{"compound": "rhombohedral Li16Ta2P8O", "space_group": "R-3", "method": "MACE-MPA-0 (machine-learned potential)", "modulus of rigidity (Hill average) [GPa]": 30.55, "Hill-averaged Young's modulus [GPa]": 75.55, "elastic stiffness coefficient c11 [GPa]": 87.65, "elastic stiffness coefficient c12 [GPa]": 24.93, "elastic stiffness coefficient c13 [GPa]": 29.17, "elastic stiffness coefficient c33 [GPa]": 88.52}
{"compound": "L12 PtPd3", "method": "PET-OMat-S (machine-learned potential)", "modulus of rigidity (Hill average) [GPa]": 44.74, "Hill-averaged Young's modulus [GPa]": 124.0, "elastic stiffness coefficient c11 [GPa]": 212.5, "elastic stiffness coefficient c12 [GPa]": 165.6, "elastic stiffness coefficient c44 [GPa]": 68.85, "polycrystalline Poisson's ratio ν (Hill average)": 0.386}
{"compound": "Mg2GeSiO6", "space_group": "R3", "method": "MACE-MPA-0 (machine-learned potential)", "modulus of rigidity (Hill average) [GPa]": 105.6, "Hill-averaged Young's modulus [GPa]": 263.9, "elastic stiffness coefficient c11 [GPa]": 372.1, "elastic stiffness coefficient c12 [GPa]": 131.6, "elastic stiffness coefficient c13 [GPa]": 70.48, "elastic stiffness coefficient c33 [GPa]": 309.6}
{"compound": "Hg2Mg2SeSTe2", "space_group": "Pmm2", "method": "PET-OMAD-S (machine-learned potential)", "modulus of rigidity (Hill average) [GPa]": 11.52, "Hill-averaged Young's modulus [GPa]": 31.71, "polycrystalline Poisson's ratio ν (Hill average)": 0.377, "polycrystalline longitudinal sound velocity [km/s]": 3.188, "polycrystalline transverse sound velocity [km/s]": 1.417, "elastic Debye temperature θ_D [K]": 154.0}
{"compound": "Cs2SnI6", "space_group": "Fm-3m", "method": "DFT-PBE", "modulus of rigidity (Hill average) [GPa]": 3.47, "Hill-averaged Young's modulus [GPa]": 8.92, "elastic stiffness coefficient c11 [GPa]": 10.07, "elastic stiffness coefficient c12 [GPa]": 5.43, "elastic stiffness coefficient c44 [GPa]": 4.54}
{"compound": "cubic Li2PdAl", "space_group": "F-43m", "system": "in the Li2AgAl lattice", "method": "PET-MAD-S 1.6 (machine-learned potential)", "modulus of rigidity (Hill average) [GPa]": 22.58, "Hill-averaged Young's modulus [GPa]": 58.01, "elastic stiffness coefficient c11 [GPa]": 61.82, "elastic stiffness coefficient c12 [GPa]": 36.38, "elastic stiffness coefficient c44 [GPa]": 33.14, "polycrystalline Poisson's ratio ν (Hill average)": 0.284}
{"compound": "Zr3Ge3N8", "space_group": "R3", "method": "SevenNet-0 (machine-learned potential)", "modulus of rigidity (Hill average) [GPa]": 32.82, "Hill-averaged Young's modulus [GPa]": 91.52, "elastic stiffness coefficient c11 [GPa]": 167.7, "elastic stiffness coefficient c12 [GPa]": 107.3, "elastic stiffness coefficient c13 [GPa]": 139.5, "elastic stiffness coefficient c33 [GPa]": 253.8}
{"compound": "Cu", "space_group": "Fm-3m", "method": "SevenNet-0 (machine-learned potential)", "modulus of rigidity (Hill average) [GPa]": 37.86, "Hill-averaged Young's modulus [GPa]": 104.4, "polycrystalline Poisson's ratio ν (Hill average)": 0.378, "polycrystalline longitudinal sound velocity [km/s]": 4.649, "polycrystalline transverse sound velocity [km/s]": 2.056, "elastic Debye temperature θ_D [K]": 303.6, "experiment": "shear modulus = 44 GPa (fcc), Young's modulus = 124 GPa (wire), Poisson's ratio = 0.343 (A1 (fcc)), longitudinal speed of sound = 4560 m/s, transverse speed of sound = 2260 m/s (mean value), Debye temperature = 344 K (fcc, 0 K, from elastic constants)"}